{"formula": "oxygen vacancy (V_O) in amorphous InGaZnO4 quenched at 3 K/ps", "case": "168-atom sample no. 2, Fermi level at the conduction band minimum, against ½O2", "xc": "r²SCAN", "remark": "a learned potential made the glass; not checked against measurements; corrected for the glass's own relaxation", "E_f + Em (lowest formation energy, long-range migration barrier), q = +2 [eV]": 3.57}